Relaxed structures from a DFT study of an ordered alloy with Rh on 1 of 16 Cu sites in Cu (Fm-3m); neutral Cu15Rh cell of symmetry Im-3m, in tension along [110]

They can include metastable forms, forms that only their symmetry keeps from distorting, and reference structures, such as a clean host or a free molecule. Many lattices were held, and may come from another functional.

The crystal with its guest (Cu15Rh), relaxed in r2SCAN with the lattice free:
{"group": "Im-3m", "cell": {"a": 7.184}, "sites": [["Cu", "6b", 0, 0, 0.5], ["Cu", "24h", 0, 0.2523, 0.2523], ["Rh", "2a", 0, 0, 0]]}

The crystal with its guest (Cu15Rh), relaxed in r2SCAN with its tensile strain held at 1% and its other strains free:
{"group": "Fmmm", "cell": {"a": 7.125, "b": 10.174, "c": 10.261}, "sites": [["Cu", "4b", 0, 0, 0.5], ["Cu", "8c", 0, 0.25, 0.25], ["Cu", "8h", 0, 0.2478, 0.5], ["Cu", "8i", 0, 0, 0.2518], ["Cu", "32p", 0.2475, 0.1262, 0.3737], ["Rh", "4a", 0, 0, 0]]}

The crystal with its guest (Cu15Rh), relaxed in r2SCAN with its tensile strain held at 2.5% and its other strains free:
{"group": "Fmmm", "cell": {"a": 7.032, "b": 10.199, "c": 10.413}, "sites": [["Cu", "4b", 0, 0, 0.5], ["Cu", "8c", 0, 0.25, 0.25], ["Cu", "8h", 0, 0.2481, 0.5], ["Cu", "8i", 0, 0, 0.2509], ["Cu", "32p", 0.2471, 0.1262, 0.3736], ["Rh", "4a", 0, 0, 0]]}

The crystal with its guest (Cu15Rh), relaxed in r2SCAN with its tensile strain held at 5% and its other strains free:
{"group": "Fmmm", "cell": {"a": 6.866, "b": 10.253, "c": 10.667}, "sites": [["Cu", "4b", 0, 0, 0.5], ["Cu", "8c", 0, 0.25, 0.25], ["Cu", "8h", 0, 0.2488, 0.5], ["Cu", "8i", 0, 0, 0.2493], ["Cu", "32p", 0.2464, 0.1262, 0.3734], ["Rh", "4a", 0, 0, 0]]}

The crystal with its guest (Cu15Rh), relaxed in r2SCAN with its tensile strain held at 6.25% and its other strains free:
{"group": "Fmmm", "cell": {"a": 6.773, "b": 10.288, "c": 10.794}, "sites": [["Cu", "4b", 0, 0, 0.5], ["Cu", "8c", 0, 0.25, 0.25], ["Cu", "8h", 0, 0.2492, 0.5], ["Cu", "8i", 0, 0, 0.2486], ["Cu", "32p", 0.2459, 0.1263, 0.3732], ["Rh", "4a", 0, 0, 0]]}

The crystal with its guest (Cu15Rh), relaxed in r2SCAN with its tensile strain held at 10% and its other strains free:
{"group": "Fmmm", "cell": {"a": 6.448, "b": 10.446, "c": 11.175}, "sites": [["Cu", "4b", 0, 0, 0.5], ["Cu", "8c", 0, 0.25, 0.25], ["Cu", "8h", 0, 0.2493, 0], ["Cu", "8i", 0, 0, 0.2463], ["Cu", "32p", 0.244, 0.1264, 0.373], ["Rh", "4a", 0, 0, 0]]}

The crystal with its guest (Cu15Rh), relaxed in r2SCAN with its tensile strain held at 8.75% and its other strains free:
{"group": "Fmmm", "cell": {"a": 6.568, "b": 10.382, "c": 11.048}, "sites": [["Cu", "4b", 0, 0, 0.5], ["Cu", "8c", 0, 0.25, 0.25], ["Cu", "8h", 0, 0.2499, 0], ["Cu", "8i", 0, 0, 0.2471], ["Cu", "32p", 0.2447, 0.1264, 0.3731], ["Rh", "4a", 0, 0, 0]]}

The crystal with its guest (Cu15Rh), relaxed in r2SCAN with its tensile strain held at 7.5% and its other strains free:
{"group": "Fmmm", "cell": {"a": 6.675, "b": 10.328, "c": 10.921}, "sites": [["Cu", "4b", 0, 0, 0.5], ["Cu", "8c", 0, 0.25, 0.25], ["Cu", "8h", 0, 0.2496, 0.5], ["Cu", "8i", 0, 0, 0.2478], ["Cu", "32p", 0.2454, 0.1263, 0.3732], ["Rh", "4a", 0, 0, 0]]}

The crystal with its guest (Cu15Rh), relaxed in PBEsol with the lattice free:
{"group": "Im-3m", "cell": {"a": 7.162}, "sites": [["Cu", "6b", 0, 0, 0.5], ["Cu", "24h", 0, 0.2522, 0.2522], ["Rh", "2a", 0, 0, 0]]}

The crystal with its guest (Cu15Rh), relaxed in PBEsol with its tensile strain held at 1% and its other strains free:
{"group": "Fmmm", "cell": {"a": 7.104, "b": 10.138, "c": 10.229}, "sites": [["Cu", "4b", 0, 0, 0.5], ["Cu", "8c", 0, 0.25, 0.25], ["Cu", "8h", 0, 0.248, 0.5], ["Cu", "8i", 0, 0, 0.2516], ["Cu", "32p", 0.2477, 0.1261, 0.3738], ["Rh", "4a", 0, 0, 0]]}

The crystal with its guest (Cu15Rh), relaxed in PBEsol with its tensile strain held at 2.5% and its other strains free:
{"group": "Fmmm", "cell": {"a": 7.014, "b": 10.162, "c": 10.381}, "sites": [["Cu", "4b", 0, 0, 0.5], ["Cu", "8c", 0, 0.25, 0.25], ["Cu", "8h", 0, 0.2483, 0.5], ["Cu", "8i", 0, 0, 0.2508], ["Cu", "32p", 0.2473, 0.1261, 0.3737], ["Rh", "4a", 0, 0, 0]]}

The crystal with its guest (Cu15Rh), relaxed in PBEsol with its tensile strain held at 5% and its other strains free:
{"group": "Fmmm", "cell": {"a": 6.848, "b": 10.21, "c": 10.634}, "sites": [["Cu", "4b", 0, 0, 0.5], ["Cu", "8c", 0, 0.25, 0.25], ["Cu", "8h", 0, 0.2488, 0.5], ["Cu", "8i", 0, 0, 0.2493], ["Cu", "32p", 0.2466, 0.1262, 0.3735], ["Rh", "4a", 0, 0, 0]]}

The crystal with its guest (Cu15Rh), relaxed in PBEsol with its tensile strain held at 10% and its other strains free:
{"group": "Fmmm", "cell": {"a": 6.444, "b": 10.393, "c": 11.141}, "sites": [["Cu", "4b", 0, 0, 0.5], ["Cu", "8c", 0, 0.25, 0.25], ["Cu", "8h", 0, 0.2491, 0], ["Cu", "8i", 0, 0, 0.2461], ["Cu", "32p", 0.2441, 0.1263, 0.3731], ["Rh", "4a", 0, 0, 0]]}

The crystal with its guest (Cu15Rh), relaxed in PBEsol with its tensile strain held at 6.25% and its other strains free:
{"group": "Fmmm", "cell": {"a": 6.759, "b": 10.243, "c": 10.761}, "sites": [["Cu", "4b", 0, 0, 0.5], ["Cu", "8c", 0, 0.25, 0.25], ["Cu", "8h", 0, 0.2493, 0.5], ["Cu", "8i", 0, 0, 0.2484], ["Cu", "32p", 0.2461, 0.1262, 0.3734], ["Rh", "4a", 0, 0, 0]]}

The crystal with its guest (Cu15Rh), relaxed in PBEsol with its tensile strain held at 8.75% and its other strains free:
{"group": "Fmmm", "cell": {"a": 6.565, "b": 10.324, "c": 11.014}, "sites": [["Cu", "4b", 0, 0, 0.5], ["Cu", "8c", 0, 0.25, 0.25], ["Cu", "8h", 0, 0.2498, 0], ["Cu", "8i", 0, 0, 0.2468], ["Cu", "32p", 0.2449, 0.1263, 0.3731], ["Rh", "4a", 0, 0, 0]]}

The crystal with its guest (Cu15Rh), relaxed in PBEsol with its tensile strain held at 7.5% and its other strains free:
{"group": "Fmmm", "cell": {"a": 6.665, "b": 10.279, "c": 10.888}, "sites": [["Cu", "4b", 0, 0, 0.5], ["Cu", "8c", 0, 0.25, 0.25], ["Cu", "8h", 0, 0.2497, 0.5], ["Cu", "8i", 0, 0, 0.2476], ["Cu", "32p", 0.2455, 0.1262, 0.3732], ["Rh", "4a", 0, 0, 0]]}

The crystal with its guest (Cu15Rh), relaxed in RPBE with the lattice free:
{"group": "Im-3m", "cell": {"a": 7.373}, "sites": [["Cu", "6b", 0, 0, 0.5], ["Cu", "24h", 0, 0.2517, 0.2517], ["Rh", "2a", 0, 0, 0]]}

The crystal with its guest (Cu15Rh), relaxed in RPBE with its tensile strain held at 1% and its other strains free:
{"group": "Fmmm", "cell": {"a": 7.316, "b": 10.44, "c": 10.532}, "sites": [["Cu", "4b", 0, 0, 0.5], ["Cu", "8c", 0, 0.25, 0.25], ["Cu", "8h", 0, 0.2485, 0.5], ["Cu", "8i", 0, 0, 0.2511], ["Cu", "32p", 0.2482, 0.1258, 0.3741], ["Rh", "4a", 0, 0, 0]]}

The crystal with its guest (Cu15Rh), relaxed in RPBE with its tensile strain held at 2.5% and its other strains free:
{"group": "Fmmm", "cell": {"a": 7.227, "b": 10.463, "c": 10.688}, "sites": [["Cu", "4b", 0, 0, 0.5], ["Cu", "8c", 0, 0.25, 0.25], ["Cu", "8h", 0, 0.2488, 0.5], ["Cu", "8i", 0, 0, 0.2503], ["Cu", "32p", 0.2478, 0.1259, 0.374], ["Rh", "4a", 0, 0, 0]]}

The crystal with its guest (Cu15Rh), relaxed in RPBE with its tensile strain held at 5% and its other strains free:
{"group": "Fmmm", "cell": {"a": 7.062, "b": 10.509, "c": 10.949}, "sites": [["Cu", "4b", 0, 0, 0.5], ["Cu", "8c", 0, 0.25, 0.25], ["Cu", "8h", 0, 0.2493, 0.5], ["Cu", "8i", 0, 0, 0.2489], ["Cu", "32p", 0.2471, 0.1259, 0.3738], ["Rh", "4a", 0, 0, 0]]}

The crystal with its guest (Cu15Rh), relaxed in RPBE with its tensile strain held at 10% and its other strains free:
{"group": "Fmmm", "cell": {"a": 6.664, "b": 10.673, "c": 11.47}, "sites": [["Cu", "4b", 0, 0, 0.5], ["Cu", "8c", 0, 0.25, 0.25], ["Cu", "8h", 0, 0.249, 0], ["Cu", "8i", 0, 0, 0.2461], ["Cu", "32p", 0.245, 0.1261, 0.3735], ["Rh", "4a", 0, 0, 0]]}

The crystal with its guest (Cu15Rh), relaxed in RPBE with its tensile strain held at 6.25% and its other strains free:
{"group": "Fmmm", "cell": {"a": 6.974, "b": 10.539, "c": 11.079}, "sites": [["Cu", "4b", 0, 0, 0.5], ["Cu", "8c", 0, 0.25, 0.25], ["Cu", "8h", 0, 0.2496, 0.5], ["Cu", "8i", 0, 0, 0.2481], ["Cu", "32p", 0.2467, 0.1259, 0.3737], ["Rh", "4a", 0, 0, 0]]}

The crystal with its guest (Cu15Rh), relaxed in RPBE with its tensile strain held at 8.75% and its other strains free:
{"group": "Fmmm", "cell": {"a": 6.782, "b": 10.615, "c": 11.34}, "sites": [["Cu", "4b", 0, 0, 0.5], ["Cu", "8c", 0, 0.25, 0.25], ["Cu", "8h", 0, 0.2495, 0], ["Cu", "8i", 0, 0, 0.2466], ["Cu", "32p", 0.2455, 0.126, 0.3736], ["Rh", "4a", 0, 0, 0]]}

The crystal with its guest (Cu15Rh), relaxed in RPBE with its tensile strain held at 7.5% and its other strains free:
{"group": "Fmmm", "cell": {"a": 6.88, "b": 10.574, "c": 11.21}, "sites": [["Cu", "4b", 0, 0, 0.5], ["Cu", "8c", 0, 0.25, 0.25], ["Cu", "8h", 0, 0.25, 0], ["Cu", "8i", 0, 0, 0.2474], ["Cu", "32p", 0.2461, 0.126, 0.3736], ["Rh", "4a", 0, 0, 0]]}
